Calculated properties

[r²SCAN] an O vacancy with added 2 F near the interface of amorphous SiO2 on amorphous InGaZnO4, 0.8 Å into the amorphous InGaZnO4 from interface 1 (remark: one site in one model; a lower structure may be missing; not checked against measurements): binding energy of 2 F atoms relative to separate interstitials 3.8 Å into amorphous SiO₂ (positive if bound), Fermi level in the middle of the amorphous InGaZnO₄ band gap = 3.67 eV, binding energy, positive = bound, referenced to 2 separate F interstitial atoms 3.8 Å into the amorphous SiO₂, at E_F = E_C(a-InGaZnO₄) = 3.67 eV